DFT results

Formula & Case & Method & Remark & Result \\
\hline
Si(001)-(2×1)-H surface with the in-plane lattice strained +3.0% from its unstrained value & reaction H* + H* → H2(g) (recombinative desorption; both atoms leave one Si atom) with both atoms from the first of two neighbouring top atoms that aren't dimerised (SiH-H and SiH-H), in-plane supercell area 2.51 nm² & RPBE//r²SCAN+rVV10 & not checked against measurements; includes a rearrangement after desorption & desorption energy of the gas-phase product -0.34 eV \\
OH-terminated α-quartz SiO$_2$(0001) (geminal silanols, 9.7 OH/nm²) & etch step (*O)2Si(OH)2 + H2O(g) + NH3(g) → (*O)Si(OH)3 + *OH + NH3(g) (H2O breaking the Si-O back bond, with NH3 as the proton's relay), A$_{cell}$ = 1.44 nm² & HSE06-D3(BJ)//r²SCAN+rVV10 with a CCSD(T) cluster correction & not checked against measurements; a better way to the gas may need less & desorption energy E$_{des}$ of the volatile product 0.36 eV \\
Cl-terminated Si$_{0.5}$Ge$_{0.5}$(100)-(2×1) with one Cl per dimer atom & etch step (*Ge)SiCl3 + *Ge-Cl → *Ge-*Ge + SiCl4(g), where the two that stay were already bonded before the step (SiCl4 leaving, with a neighbour's Cl; once the site has reacted with 2 HCl), initial d(Si-Cl) = 2.03, 2.03, 2.04 Å and d(Si-Ge) = 2.43 Å at the reacting Si, 2.43 Å bond broken, cell area 1.22 nm² & HSE06-D3(BJ)//r²SCAN+rVV10 & r2SCAN+rVV10 missed its lab check on desorption; a better way to the gas may need less; includes the strain of a crowded layer; may include the relief of strain in an etched pit; one random arrangement of the alloy & desorption energy E$_{des}$ of the volatile product 0.65 eV \\
clean (001) facet of m-HfO$_2$ & etch step *OH + *OH → *O + H2O(g) (H2O forming from OH and a neighbouring OH; once the site has reacted with 2 HBr), 1.06 nm² slab cell & r²SCAN+rVV10 & not checked against measurements; the product is barely a minimum; the surface is metastable, as it has a lower form & desorption energy of the volatile product 0.52 eV \\
amorphous Si3N4 with 4.3 NH2 and 4.3 NH per nm² & etch step (*N)3SiF + HF(g) + NH3(g) → (*N)2SiF2 + *NH + NH3(g) (HF breaking the Si-N back bond, with NH3 as the proton's relay), at the Si that starts bonded to F at 1.60, N at 1.73, N at 1.76 and N at 1.78 Å, whose 1.73 Å bond breaks, 1.16 nm² cell & rev-vdW-DF2//r²SCAN+rVV10 & not checked against measurements; a better way to the gas may need less; its edge-sharing tetrahedra may be unusually reactive; one patch of a glass that a learned potential made; one site of one small amorphous model; other bonds change too; the surface is metastable, as it has a lower form & desorption energy E$_{des}$ of the volatile product 0.44 eV \\